1. trigonal HgBr2 (mercuric bromide) (P-3m1, trigonal), two-dimensional (2D) nanosheet, 3L: mBEEF electron affinity 5.25 eV
2. SrMnZrN3, (110) film, about 9 Å thick (on the ordered crystal's own axes), with Ba for the outermost Sr: DFT (PBEsol) electron affinity 2.51 eV
3. (11-20)-oriented trigonal ordered In0.5Al1.5NAs surface (P3m1, trigonal), thickness t = 9.1 Å: DFT-LDA electron affinity 4.87 eV
4. Na2Li2HfO4 (C2/m), (001) surface, 12.2 Å film: r2SCAN meta-GGA (remark: doubtful: two programs disagree under PBEsol) electron affinity 0.79 eV
5. Al2B2P3As (P3m1), (11-20) surface, 3.5 Å film: PBEsol+D3 electron affinity 4.06 eV
6. AgCuGeSe3 (Cc), (010) surface, 18.1 Å film: r2SCAN+D3(BJ) electron affinity 4.88 eV
7. KGaPo2 (I4/mcm), (101) surface, 8.2 Å film: DFT (PBEsol) electron affinity 3.42 eV
8. (100)-oriented orthorhombic Al2GaPSb2 surface (Imm2, orthorhombic), thickness t = 6.3 Å: DFT-LDA electron affinity 5.09 eV
9. ZrGeO4 (P21/c), (010) surface, 4.7 Å film: WC electron affinity 4.57 eV
10. Hg3STe2 (I-4m2), (100) surface, 8.9 Å film: HSE06 hybrid DFT electron affinity 4.36 eV
11. (010)-oriented monoclinic MgCa5S6 surface (C2/m, monoclinic), thickness t = 5.9 Å: DFT-LDA electron affinity 2.81 eV
12. BaZrN2, (100) film, about 10 Å thick, with Pb for the outermost Ba: sX-LDA electron affinity 2.74 eV